Computed values

At the r2SCAN level, interstitial iron (Fe_i) in m-HfO2 (net spin 4 μB at charge +2 and 3 μB at charge +1) (remark: the spin is unsure; a lower electronic state was found; the host also self-traps holes; such barriers missed their lab check, and real ones can be far lower) shows a classical barrier for hole capture at charge state +1 (configuration-coordinate diagram) of 0.81 eV and a Marcus barrier for hole capture in charge state +1 of 0.82 eV.